First-principles data

crystal  space group  system  method  remark  result  experimental value
CoHfNiSi₂  I-4m2  neutral antisite nickel on the cobalt sublattice (Ni_{Co}), 25-atom cell, μi = μi(pure element)  PET-OMat-S (machine-learned potential)  -  energy of formation -0.06 eV  -
Al₃C₄O₄V₃  Pm  neutral oxygen vacancy (Vac_{O}) (next to 3 V), 28-atom simulation cell  DFT (PBE)  -  density of states N(E) averaged over approximately EF ± 0.4 eV 0.358 states/eV per atom; spin polarization around the Fermi energy 54.49 %; net spin magnetic moment per cell 4.908 Bohr magnetons; highest spin moment of any atom 1.009 Bohr magnetons  -
ruthenium diboride (100) surface  Pmmn  8.5-Å-thick slab  r2SCAN meta-GGA  -  density of states N(E) averaged over approximately EF ± 0.2 eV 0.267 states/eV per atom  -
zinc-blende GaP  F-43m  (110) surface, 5.8 Å film  DFT-LDA  -  VBM depth below vacuum 5.51 eV  ionisation energy 5.98 eV (single crystal, (110) face, 1x1 surface)
AlGaSeTe  P3m1  -  r2SCAN+D4  -  E_form -0.57 eV/atom  -
Mo₂S₃Se  P3m1  chlorine substitutional on sulfur (Cl_{S}) (site 1 of 3), 1-in-12 replacement  PET-OMAD-S+D3(BJ) (machine-learned potential)  -  ΔE_sub 0.77 eV  -
CaF₄Mg  P4/mmm  -  WC  doubtful: it includes the strain energy of another functional's geometry  mixing enthalpy with respect to Fm-3m CaF₂ and Fm-3m MgF₂ 39.77 meV per atom  -
W2MoS6  Cm  -  HSE06@PBE  -  calculated E_gap 1.47 eV  -
SSeSn (110) surface  Imma  10.8-Å-thick slab  HSE06@PBE  -  calculated minimum direct band gap 1.290 eV  -
I₈MgPb₃  P2/m  -  PBEsol+D3  -  cell volume per atom 38.5 Å³ per atom  -
indium monoselenide (010) surface  Pnnm  16.7-Å-thick slab  DFT-LDA  -  surface energy 0.60 J m⁻²  -
Ge₂HfN₄  R3m  neutral hafnium vacancy (V_{Hf}) (4-fold site), 28-atom cell, μi = μi(pure element)  DFT (PBEsol)  doubtful  energy of formation 11.53 eV  -
SnPtS2Se2  Pm  sheet, 2 layers  DFT-LDA  doubtful  electron affinity (EA) 4.69 eV  -
Mo2N  R-3m  (11-20) surface, 4.3 Å film  RPBE  doubtful: it includes the strain energy of another functional's geometry  surface energy 2.55 J m⁻²  -
In4AlP3As2  R3m  -  DFT-LDA  -  bulk modulus 69 GPa  -
Ge₂N₂O (010) surface  Cmc2₁  8.8-Å-thick slab  HSE06@PBE  -  VBM depth below vacuum 7.47 eV  -
Al₈BaSr  C2/m  neutral aluminum vacancy (V_{Al}) (site 2 of 3), 30-atom simulation cell  DFT (PBE)  -  calculated ε(lowest unoccupied) − ε(highest occupied) 0.000 eV  -
SnGeO4  P21/c  (010) surface, 7.0 Å film  PBE0@PBE  -  VBM depth below vacuum 9.74 eV  -
WSSe  -  Cr substituting for W in a sheet, 14.3% Cr  DFT (PBEsol)  doubtful  thickness between the outermost atoms 3.264 Å; ⟨dNN⟩ (dopant site, 6-fold coordination) 2.372 Å; per-atom area change ΔA/A0 -0.957 %  -
brucite H₂MgO₂  P-3m1  two-dimensional structure, thickness of 4 layers  TPSS  -  electron affinity (EA) 0.83 eV  -
BiMg₂SbYb  P3m1  -  DFT (PBE)  -  a-axis length 4.724 Å  -
Ti4Si3Ge  Fmmm  -  DFT (PBE)  doubtful: it includes the strain energy of another functional's geometry  E_form -0.50 eV/atom  -
ZrSiGeO6  P2  -  B3LYP  -  calculated E_gap 6.36 eV  -
Ir2SbAsS2  P21  -  DFT (PBEsol)  -  E_form -0.58 eV/atom  -
LiAg2Cd  -  (110) film, about 9 Å thick, with Pb for the outermost Cd  rev-vdW-DF2  -  calculated E_gap 0.00 eV  -
SeSn₃Te₂ (11-20) surface  P-3m1  6.7-Å-thick slab  HSE06 hybrid DFT  -  calculated E_gap 0.00 eV  -
Al₅As₃PSb (11-20) surface  R3m  4.0-Å-thick slab  HSE06 hybrid DFT  -  electron affinity (EA) 3.46 eV  -
GaInP₂ (11-20) surface  P3m1  6.0-Å-thick slab  r2SCAN meta-GGA  -  surface energy 0.71 J m⁻²  -
CuO₂Sn  P4mm  -  PBE+D3(BJ)  -  density of states N(E) averaged over approximately EF ± 0.2 eV 0.436 states/eV per atom; average electron speed at the Fermi level 3.267 10⁵ m/s  -
Ge₂SiSn  P3m1  arsenic substitutional on germanium (As_{Ge}) (next to 1 Ge and 3 Sn), doped with 25% arsenic and biaxially strained by +2% in the (0001) plane  DFT-LDA  -  density of states N(E) averaged over approximately EF ± 0.4 eV 0.344 states/eV per atom  -
1T-NbS2  P-3m1  neutral S interstitial, under +1% of biaxial strain in the (0001) plane, 27-atom cell  GFN1-xTB (tight binding)  doubtful: it relaxed to a cell whose proportions differ from the given one's by over 8%  density of states N(E) averaged over approximately EF ± 0.4 eV 0.932 states/eV per atom  -
rhombohedral lanthanum cobaltite  -  -  DFT (PBEsol)  -  a-axis length 5.403 Å; cell length c 12.82 Å; theoretical density 7.559 g/cc; ⟨dNN⟩ 2.010 Å; minimum distance between any two atoms 1.917 Å  a = 5.444, c = 13.097 Å (rhombohedral perovskite, powder, hexagonal axes, X-ray diffraction), density 7.3 g/cm³ (perovskite, from unit-cell volume)